Calculated properties

LAK on r2SCAN geometries gives an O atom (bonded to 3 In and 1 Zn; 3.22 Å from the defect) at an O vacancy with one H 2.1 Å away (charge -1; as H on metal; the missing O was bonded to 3 In; the metals nearest to the vacant site are In at 1.8 Å, In at 2.1 Å, In at 2.5 Å, In at 3.7 Å and In at 3.7 Å) in amorphous mixed oxide of indium, gallium and zinc in the atomic proportions 3:1:2 (remark: such values missed their lab check; a learned potential made the glass; the structure isn't a minimum in HSE06; it may ionize in a larger cell; metals trap two of the electrons, and in HSE06 such forms are almost never as stable as charge +1) a NQCC C_Q for ¹⁷O of 1.80 MHz.
HSE06 on r2SCAN geometries gives an O atom (bonded to 2 In, 1 Ga and 1 Zn; 2.65 Å from the defect) at an O vacancy holding one H (charge -1; as H on metal; the missing O was bonded to 1 Ga and 3 Zn; nearest metals Zn at 1.6 Å, Zn at 1.8 Å, Ga at 1.9 Å, Zn at 2.0 Å and In at 3.4 Å) in InGaZnO₄ in the amorphous phase (remark: such values missed their lab check; a learned potential made the glass; metals trap two of the electrons, and in HSE06 such forms are almost never as stable as charge +1) a NQCC C_Q for ¹⁷O of 1.70 MHz.